Calculated properties

At the HSE06 + SOC level, positive charge carriers (holes) in SrHfV2O8 in C2/m shows a Seebeck coefficient at 300 K and a carrier concentration of 1e+18 cm⁻³ of 629 μV/K, a Seebeck coefficient at 300 K and a carrier concentration of 1e+19 cm⁻³ of 432 μV/K, a Seebeck coefficient at 300 K and a carrier concentration of 1e+20 cm⁻³ of 239 μV/K and a Seebeck coefficient at 300 K and a carrier concentration of 1e+21 cm⁻³ of 92 μV/K. At the r2SCAN + SOC level, positive charge carriers (holes) in BaCuScTeSe2 in Cmcm (remark: The undoped crystal's own electrons and holes change the coefficient by 10 μV/K or more up to 10¹⁸ per cm³ at 600 K and up to 10¹⁹ at 900 K, and the second set's often at heavier doping and lower temperature too. Those values hang on the gap, and on giving electrons and holes the same relaxation time. r2SCAN usually makes a gap too narrow. HSE06 gives these bands a gap of 0.93 eV) shows a Seebeck coefficient at 300 K and a carrier concentration of 1e+18 cm⁻³ of 416 μV/K, a Seebeck coefficient at 300 K and a carrier concentration of 1e+19 cm⁻³ of 227 μV/K, a Seebeck coefficient at 300 K and a carrier concentration of 1e+20 cm⁻³ of 87 μV/K and a Seebeck coefficient at 300 K and a carrier concentration of 1e+21 cm⁻³ of 29 μV/K. At the r2SCAN meta-GGA level, Lu2GeO5 in Pnma (at T = 300 K) shows an a-axis phonon thermal conductivity κ_ph of 7.3 W m-1 K-1, a b-axis lattice thermal conductivity of 12 W m-1 K-1 and a c-axis phonon thermal conductivity k_ph of 7.5 W m-1 K-1. According to r2SCAN+rVV10, InAlSnF6 in Cm has an In-projected mean phonon frequency of 69 cm^-1, an Al-projected mean phonon frequency of 445 cm^-1, a Sn-projected mean phonon frequency of 108 cm^-1 and a F-projected mean phonon frequency of 286 cm^-1.